DFT results

Formula & Symmetry & Case & Functional & Remark & Electronic DOS in a window of about ±0.2 eV centered on the Fermi energy [states/eV per atom] \\
\hline
Cu4Au(110) slab & I4/m & 8.3 Å thick layer & DFT-PBEsol & doubtful & 0.345 \\
Ga2La2Mg & - & film, in (100) orientation,, ~8 Å thick, indexed on the ordered crystal's axes, outermost Ga replaced by Al & DFT-HSE06 & - & 1.021 \\